First-principles data

binary-encounter-Bethe (BEB) theory on G0W0 levels//ωB97X-D3(BJ) gives gaseous SiMe(NC4H8) (name: methyl(pyrrolidino)silicon) (remark: not checked against measurements) an electron energy at the peak of the ionization cross section of 68 eV.
binary-encounter-Bethe (BEB) theory on G0W0 levels//ωB97X-D3(BJ) gives gaseous SbH2(NEtMe) (name: (ethylmethylamido)dihydridoantimony) (remark: not checked against measurements) an electron energy at the peak of the ionization cross section of 66 eV.
binary-encounter-Bethe (BEB) theory on G0W0 levels//ωB97X-D3(BJ) predicts that gaseous CF3CHFCHF2 (name: 1,1,1,2,3,3-hexafluoropropane) (remark: not checked against measurements) has an electron energy at the peak of the ionization cross section of 115 eV.
binary-encounter-Bethe (BEB) theory on G0W0 levels//ωB97X-D3(BJ) predicts that gaseous InMe3(NHMe2) (name: (dimethylamine)trimethylindium) (remark: not checked against measurements) has an electron energy at the peak of the ionization cross section of 72 eV.